Computed values

With DFT (PBEsol), we obtain for CsSbCl6 (R-3) a cell volume per atom of 30 A^3/atom. Calculations on spinel CdIn2O4 (Fd-3m) with DFT (r2SCAN) (remark: without LO-TO splitting) yield a maximum zone-center phonon frequency (no LO-TO splitting) of 602 1/cm. With AM05, we obtain for tetragonal KAgGa2S4 (I-42m) a m_e* of 0.20 m₀. With DFT (PBEsol), we obtain for hexagonal Ni2Si (P-62m) (remark: without LO-TO splitting) a maximum zone-center phonon frequency (no LO-TO splitting) of 405 1/cm. With hybrid DFT (HSE06), we obtain for triclinic Ba3SrN4Cl2 (P1) a mean density of states in a window of roughly ±0.2 eV centred on E_F of 0.135 states/eV per atom. Calculations on rhombohedral MgGeN2 (R-3m) with vdW-DF2 yield a ΔH_f of -0.2 eV per atom. With DFT (PBEsol), we obtain for monoclinic MgZn3S2Se2 (Pm) a ΔH_f of -0.9 eV per atom. Calculations on SrCuGe3 (I4mm) with HSE12s yield a mean density of states in a window of roughly ±0.2 eV centred on E_F of 0.201 states/eV per atom. Calculations on monoclinic Na2Ti2O5 (C2/m) with DFT (PBEsol) (remark: without LO-TO splitting) yield a maximum zone-center phonon frequency (no LO-TO splitting) of 899 1/cm. Calculations on FeAsF6 (R-3) with DFT (r2SCAN) (remark: not the ground state) yield a lowest ω_opt(Γ) (< 0 if imaginary) of -100.8 1/cm. With PET-OMat-S (machine-learned potential), we obtain for HfMoGe4 (C2/m) (on the lattice of NbMoGe4) (remark: without LO-TO splitting) a maximum zone-center phonon frequency (no LO-TO splitting) of 228 1/cm. With WC, we obtain for orthorhombic Hf2TaVC4 (Cmmm) (remark: doubtful: it includes the strain energy of another functional's geometry) a ΔH_f of -0.7 eV per atom. Calculations on trigonal TiMnTe4 (P-3m1) (external pressure of 2 GPa) with r2SCAN+rVV10 yield a magnetic moment per atom of 0.5 μ_B/atom. With HSE12s, we obtain for monoclinic ScY2AlO6 (C2/m) a calculated smallest direct gap of 6.155 eV. With DFT (PBEsol), we obtain for Y2Ni2Si (Immm) a ρ(300 K) of 43 μΩ cm. With DFT (PBEsol), we obtain for monoclinic Zr4CB3 (P2/m) a ΔH_f of -0.5 eV per atom. With HSE03+SOC, we obtain for orthorhombic MoW2N6 (C222) (external pressure of 1.5 GPa) a calculated smallest direct gap of 1.429 eV. With DFT (LDA), we obtain for Hf2PtH2 (I4/mmm) a mean density of states in a window of roughly ±0.2 eV centred on E_F of 0.621 states/eV per atom. Calculations on hexagonal NaAlAsH (P63mc) with DFT (r2SCAN) yield a cell volume per atom of 19 A^3/atom. With evGW0@PBEsol, we obtain for tetragonal ordered BeS0.5Se0.5 (P-4m2) a calculated VBM–CBM gap of 3.8 eV. Calculations on SrCaMg3Ga (R3m) with hybrid DFT (HSE06) yield a calculated VBM–CBM gap of 0.0 eV. Calculations on monoclinic LaYBi2 (C2/m) with r2SCAN+SOC yield a cell volume per atom of 34 A^3/atom. With hybrid DFT (HSE06), we obtain for rhombohedral Mg2Pb2SnS5 (R3m) a calculated VBM–CBM gap of 0.8 eV. With TM, we obtain for tetragonal MoPd2 (I4/mmm) a cell volume per atom of 15 A^3/atom.